Task: estimate the PBEsol result for Pd3Co2Fe2 (R3m, No. 160) (biaxially strained by +1.6% in the (0001) plane).
Answer: out-of-plane strain ε⊥ for the (0001) orientation -1.479 %

Q: What does PET-MAD-S 1.6 (machine-learned potential) give for Pd3Si4 (R-3m, No. 166) (biaxially strained by -2.4% in the (0001) plane)?
A: The strain energy Es is 11.49 meV atom⁻¹ and the average in-plane stress (σxx + σyy)/2 (tensile > 0) is -5.056 GPa.